Ti3TaAl2N2 [P3m1], neutral N interstitial, 32-atom cell; rev-vdW-DF2; N(E) within ~0.4 eV of EF 0.423 states/eV per atom
In2 Pt1 [Fm-3m]; LDA (VWN); N(E) within ~0.4 eV of EF 0.396 states/eV per atom
Al4 Cu3 In1 Ni2 [Cm]; HISS; N(E) within ~0.4 eV of EF 0.214 states/eV per atom
Au1 Cu4 Gd1 [F-43m], substitutional Zn on the Cu site, 1 out of 16; HSE06; N(E) within ~0.4 eV of EF 0.350 states/eV per atom; spin polarization near EF -9.44 %; total spin magnetic moment of the cell 28.59 μ_B; maximum atom-resolved spin moment 7.086 μ_B
Ag1 Cu3 Sb4 Sr2 [P-4m2], neutral Cu vacancy (5-fold site), supercell of 30 atoms; HSE06; N(E) within ~0.4 eV of EF 0.303 states/eV per atom
Al1 Pd2 Y1 [P6_3/mmc], substitutional Si on the Al site, 1 out of 8; SOGGA; N(E) within ~0.4 eV of EF 0.531 states/eV per atom
Ni9Ge2As [P4/mmm], neutral Ge-on-Ni antisite (site 4 of 4), 48-atom cell; PBEsol; N(E) within ~0.4 eV of EF 0.688 states/eV per atom
Ba4In2O [P21/m], N substituting for O, 1 in 4; r2SCAN+SOC; N(E) within ~0.4 eV of EF 0.713 states/eV per atom